bare Mo(110) compared with amorphous SiO$_2$ with 4.1 F per nm², initial uptake of MoOCl4 with no inhibitor, precursor at 10 Pa; transition-state theory on r2SCAN+rVV10 (no better than guessing on published processes) (remark: this method missed its lab check on sticking probabilities; first steps on ideal surfaces, not a film's selectivity; one patch of a glass that a learned potential made; the limits are for a further step that takes 1 s or no time; the slab has a lower form; this approach missed its lab check on selectivity; uptake on Mo(110) may be too high; uptake on fluorinated SiO2 is rough); lower limit of log10 of the uptake rate on molybdenum (110) over that on fluorinated SiO$_2$ at 250 °C: 11.4; lower limit of log10 of the uptake rate on molybdenum (110) over that on fluorinated SiO$_2$ at 400 °C: 9.9; lower limit of log10 of the uptake rate on molybdenum (110) over that on fluorinated SiO$_2$ at 550 °C: 8.9; upper limit of the uptake-rate contrast in decades, Mo(110) over fluorinated SiO$_2$, at 250 °C: 13.8; upper limit of the uptake-rate contrast in decades, Mo(110) over fluorinated SiO$_2$, at 400 °C: 14.7; upper limit of the uptake-rate contrast in decades, Mo(110) over fluorinated SiO$_2$, at 550 °C: 15.2